Crystal  Space group  System  Method  Remark  Energy relative to its best terrace site [eV]
copper (Cu)  Fm3̄m, no. 225  atomic F adsorbate on the (111)-oriented surface, unreconstructed, with the B step (close-packed, with a triangular microfacet), on the vicinal (332) surface with terraces 11.7 Å wide, one F per 7.6 Å of step, with F at the step, bonded to 2 Cu of the step's edge  r2SCAN+rVV10 on rescaled PBEsol geometries  not checked against measurements  -0.28